First-principles data

When near-interfacial O_i defect in an a-La₂O₃/a-SiO₂ stack (interface 1, 2.7 Å into a-La₂O₃, bonds to 2 La + 1 O (q = 0) and to 3 La + 1 Si (q = -2)) is calculated with HSE06 (remark: one site in one model; a metastable level; includes a wider rearrangement of the stack; the defect moves or rebonds away from this site; not converged with the cell's size; this method missed its lab check; includes rebonding), the charge transition level above the a-La₂O₃ VBM for -1 → -2, at the fixed geometry of the initial charge state is 2.94 eV, the relaxation energy after the vertical transition from charge -1 to -2 is 1.73 eV and the offset ΔQ of the potential energy minima in the configuration coordinate diagram, -1/-2 is 6.9 amu^½ Å.
When O vacancy in the vicinity of the a-HfO₂/a-La₂O₃ interface (mixed Hf/La coordination (2 Hf, 2 La), 0.5 Å inside a-HfO₂ from interface 1) is calculated with HSE06 (remark: one site in one model; the glass itself may hold the carrier; this method missed its lab check; includes rebonding), the charge transition level above the a-La₂O₃ VBM for -1 → 0, at the fixed geometry of the initial charge state is 3.27 eV, the relaxation energy after the vertical transition from charge -1 to 0 is 1.02 eV and the offset ΔQ of the potential energy minima in the configuration coordinate diagram, 0/-1 is 9.6 amu^½ Å.